Computed values

Crystal & Symmetry & System & Method & Result \\
\hline
CrRh2Sn & P4/mmm & Pt_{Rh}, substituted fraction x = 1/16 & LDA & density of states within about 0.4 eV of the Fermi energy 0.836 states/eV per atom; spin polarisation in the vicinity of the Fermi level 51.17 %; net spin magnetic moment per cell 27.78 μB; maximum atom-resolved spin moment 3.037 μB \\
(11-20) C4MoSi2Ta surface & P3m1 & 4.7 Å thin film & HSE06 & computed E_gap 0.00 eV \\
ordered In0.125Ga0.875 & I4/mmm & - & PBEsol & incompressibility 57 GPa \\
CaTi2Ir2 & I4/mmm & (100) surface, 8.4 Å film & PBEsol & electron work function 3.63 eV \\